Computed values

Within r2SCAN, a freestanding [111]-oriented nanowire, 0.45 nm in diameter, of AlOs (space group Pm$\bar{3}$m, No. 221) (6 atoms per repeat, as Al3Os3, in a competing spin state with moments of up to 0.25 μB that sum to 0.46 μB) (remark: not checked against measurements; another spin state competes) is found to have a ballistic conductance per unit cross-sectional area along the wire at 300 K of 1.56 ×10¹⁵ S/m².